First-principles data

Bi2NiO5 [I4/mmm, No. 139]
functional: r2SCAN+U+rVV10
formation energy: -0.91 eV per atom

pure-silica chabazite (SiO2)
functional: r2SCAN+rVV10
formation energy: -3.00 eV per atom
experiment: SiO2 (cristobalite): formation enthalpy -909.5 kJ/mol (298 K)

CaNiSnN2 [R3m, No. 160], NM calculation
functional: r2SCAN
formation energy: -0.25 eV per atom

Y5C3P [R3, No. 146]
functional: r2SCAN
formation energy: -0.61 eV per atom

GaTiTaO6 [P42nm, No. 102]
functional: r2SCANh
formation energy: -2.90 eV per atom

Co2RuSb4 [P21/c]
functional: r2SCAN+rVV10
formation energy: -0.10 eV per atom

Mn6N [C2/m, No. 12]
functional: r2SCAN
formation energy: -0.21 eV per atom

Mg2TaO4 [Immm, No. 71]
functional: r2SCAN
formation energy: -2.73 eV per atom

Ni2InAlO5 [C2/m, No. 12]
functional: r2SCAN+U
formation energy: -1.99 eV per atom

HfTi8PbSi2C6 [P3m1, No. 156]
functional: r2SCAN
formation energy: -0.87 eV per atom

SmAgUO5 [Pca21, No. 29]
functional: r2SCAN
formation energy: -2.90 eV per atom

Ti4VMoC3N3 [R3m, No. 160]
functional: r2SCAN
formation energy: -1.27 eV per atom

HfFeCu2 [P-1]
functional: r2SCAN
formation energy: -0.14 eV per atom

Ba6Ni2O9 [Pmmm]
functional: r2SCAN
formation energy: -2.35 eV per atom

YReNSeF2 [P1, No. 1]
functional: r2SCAN+rVV10
formation energy: -2.07 eV per atom

BaCaPtAs2 [Pnma, No. 62]
functional: r2SCAN
formation energy: -1.21 eV per atom

Mg2Si3Te6S2 [C2, No. 5]
functional: r2SCAN+rVV10
formation energy: -0.47 eV per atom

LiGaGe-type LiZnSb
functional: r2SCAN+rVV10
formation energy: -0.44 eV per atom

NdRu2O5 [Pnma, No. 62]
functional: HSE06
formation energy: -1.80 eV per atom

α-MnMoO4-type CrVO4 [C2/m]
functional: r2SCAN+U
formation energy: -2.35 eV per atom

Y2SnSe4 [R-3m, No. 166]
functional: r2SCAN+rVV10
formation energy: -1.61 eV per atom

CoNi3Ge2 [P21/m, No. 11]
functional: r2SCAN
formation energy: -0.18 eV per atom

Ti2SnO6 [P-31m, No. 162]
functional: r2SCAN+rVV10
formation energy: -2.87 eV per atom

CaMn3Pd2 [P6/mmm, No. 191]
functional: r2SCAN
formation energy: -0.35 eV per atom